## 3C-SiC(110) slab, H-passivated thin film, t = 9.3 Å
PBEsol+D3 results
remark: doubtful: it includes the strain energy of another functional's geometry
excess energy per unit surface area vs. the bulk and free H2 molecules: 0.033 J m⁻²

## 4H-Ge(0001) slab, H-passivated thin film, t = 13.1 Å
PET-OMAD-S (machine-learned potential) results
excess energy per unit surface area vs. the bulk and free H2 molecules: 0.272 J m⁻²